[HSE06] SrIn2AsP [Pnma]: calculated least direct gap = 0.64 eV
[HSE06] orthorhombic Bi2Cs4SnTe2Zn [No. 49]: net moment = 0.0 μB/atom
[r2SCAN] YTa2O6 [Pmc21], (110) surface: work function = 3.2 eV
[r2SCAN] hexagonal TeZn [No. 186], (10-10) surface: surface energy = 0.3 J/m2; vs expt.: TeZn (F-43m): surface energy = 0.56 J/m² ((110) face, fracture energy, fracture experiments)